Calculated properties

Calculations on the band of the Mo-O stretch of O bonded to Mo (one mode per cell) at the reacting site after the step MoO2Cl2 → MoO2Cl* + Cl* on p(2×2)-O on Ru(0001) at a quarter monolayer in hcp hollows (A_cell = 1.0 nm²) with PBEsol (remark: such values missed their lab check in r2SCAN+rVV10; the product may have lower forms) yield a wave number (harmonic) of 967 cm-1.
With PBEsol, we obtain for the band of the O-H stretch of weakly hydrogen-bonded OH bonded to two Al (2 modes per cell) at the reacting site before the step O-H* + (O)2MoF4* → (O)3MoF3* + HF (earlier: MoF6 binds at O-H and loses F as HF, then the grafted group loses F as HF to another O-H) on hydroxylated α-Al2O3(0001) with a bridging OH density of 15.3 nm⁻² (A_cell = 1.4 nm²) (remark: such values missed their lab check in r2SCAN+rVV10) an intensity-weighted harmonic frequency ΣI_iω_i/ΣI_i of 3682 cm-1.
With transition-state theory on rev-vdW-DF2, we obtain for an adsorbed Mg monomer on the clean (001) surface of beta-Mo2N (remark: the same calculation in r2SCAN+rVV10 missed its lab check on barriers) a surface-diffusion hop rate per path, lowest-barrier direction, 25 °C of 4.1e+06 s⁻¹, a surface-diffusion hop rate per path, lowest-barrier direction, 100 °C of 7e+07 s⁻¹, a surface-diffusion hop rate per path, lowest-barrier direction, 250 °C of 1.8e+09 s⁻¹ and a surface-diffusion hop rate per path, lowest-barrier direction, 400 °C of 1.1e+10 s⁻¹.
Calculations on the gas-phase reaction FeCp2 + H2O → FeCp(OH) + CpH with transition-state theory on ωB97M(2)//PBE0-D3(BJ) (remark: not checked against measurements; the saddle lies below the separated products; far from the other functionals; the products need a change of spin; the barrier from the reactants' complex may be much higher) yield a lg(k′/s⁻¹) at 200 °C and 100 Pa coreactant partial pressure, pseudo-first-order of -31.4, a lg(k′/s⁻¹) at 300 °C and 100 Pa coreactant partial pressure, pseudo-first-order of -25.1 and a lg(k′/s⁻¹) at 400 °C and 100 Pa coreactant partial pressure, pseudo-first-order of -20.7.
With rev-vdW-DF2, we obtain for an ordered monolayer of the phosphonic acid C18H39O3P (R-PO(OH)2 → RPO3* + H2, R = octadecyl) on pristine (111) facet of Ni (remark: this kind of calculation missed its lab check) an optimal packing density among 3.21, 3.85 and 4.81 (lowest energy per molecule) of 3.21 molecules/nm².
With HSE06-D3//r2SCAN+rVV10, we obtain for ZnEt2 adsorbed on GaN(0001), with H on three in four of the top Ga atoms (coverage 0.95 per nm², intact) (remark: not checked against measurements; partly dissociated, with a bond stretched by over 18%; the slab has an unscreened polarization field; at best metastable, as a reacted form is lower in r2SCAN+rVV10; a bond of the surface opens) an adsorption energy (negative if bound) of -1.73 eV.
With r2SCAN+rVV10, we obtain for the reaction O-H* + ZrBr4 → O-ZrBr3* + HBr (first ligand exchange) on hydroxylated monoclinic HfO2(-111) surface bearing 2.3 terminal OH and 2.3 bridging OH per nm² (lateral cell size 1.31 nm²) (remark: other bonds change too) a TS bond length of the new H-Br bond of 1.53 Å, a TS bond length of the new Zr-O bond of 2.22 Å, a saddle-point distance R(O···H) of the bond broken in the reaction of 1.54 Å and a saddle-point distance R(Zr···Br) of the bond broken in the reaction of 3.56 Å.
With transition-state theory on rev-vdW-DF2//r2SCAN+rVV10, we obtain for the reaction O-Mg(C5H5)* + N2H4 → O-Mg(NHNH2)* + CpH (co-reactant's ligand exchange; following O-H* + MgCp2 → O-Mg(C5H5)* + CpH; the grafted Mg is bonded to one O and one OH of the surface) on α-cristobalite SiO2(101) slab with 4.9 single Si–OH groups per square nanometer of surface (lateral cell size 1.63 nm²) (remark: r2SCAN+rVV10 missed its lab check on barriers; a lower path may exist; the products lie above the transition state) a log10 of the barrier-crossing rate in s⁻¹ per vacant site from the gas phase at 200 °C and 1 Torr of 2.5, a log10 of the barrier-crossing rate in s⁻¹ per vacant site from the gas phase at 300 °C and 1 Torr of 2.3, a log10 of the barrier-crossing rate in s⁻¹ per vacant site from the gas phase at 400 °C and 1 Torr of 2.2, a log_10 k(100 °C) for barrier crossing by the adsorbed reactant (k in s⁻¹) of 0.7, a log_10 k(200 °C) for barrier crossing by the adsorbed reactant (k in s⁻¹) of 3.2 and a log_10 k(300 °C) for barrier crossing by the adsorbed reactant (k in s⁻¹) of 4.8.
Calculations on an O atom (bonded to 2 Ga and 1 Zn at 1.82 to 1.94 Å) (the lower in coupling of 2 such) in Ga-Zn-O in the amorphous phase (Ga:Zn at. ratio 2:1) (quenched, defect-free, sample ID 3) with r2SCAN (remark: such values missed their lab check; a learned potential made the glass) yield a ¹⁷O quadrupolar coupling constant C_Q of 3.87 MHz and a quadrupolar asymmetry parameter η_Q of 0.56.
With PBEsol on HSE06 geometries, we obtain for the Mg-Fe pair (Mg_Ga–Fe_Ga) in monoclinic Ga2O3 (charge +1, spin 3/2, on the Ga site with 6 O at a mean 2.00 Å and the Ga site with 6 O at a mean 2.00 Å, about C1 symmetry, nucleus: Ga with 6 O at 1.92 to 2.12 Å, 3.09 Å from the atom with the most spin) (remark: the ground state is unsure; the isotropic part lacks core polarization) an isotropic hyperfine parameter a(⁶⁹Ga) of 5.19 MHz and a ⁶⁹Ga anisotropic hyperfine parameter b (A∥ = a + 2b) of 1.04 MHz.
With HSE06, we obtain for Mg on Ga's site next to a vacancy of P in zinc-blende GaP (F-43m) (in its lowest form at each charge) (remark: not checked against measurements) a lowest eigenvalue of the elastic dipole tensor in charge state -2, with the Fermi level at the VBM (positive for lattice expansion) of -14.7 eV, a middle principal elastic dipole moment at charge -2, Fermi level at VBM (sign convention: positive expands the crystal) of -11.3 eV and a largest elastic dipole eigenvalue at charge -2, Fermi energy at the valence-band maximum (positive if the lattice expands) of 1.8 eV.
With r2SCAN+rVV10, we obtain for the ligand transfer F* + BCl3 → Cl* + BFCl2, which hands Cl to a top Hf atom (originally bonded to 6 F; already with 1 Cl in place of as many F) on HfF4(100) (1.52 nm² cell) (remark: this method missed its lab check on barriers; no saddle was found) an E_a from the adsorbed state of 0.55 eV.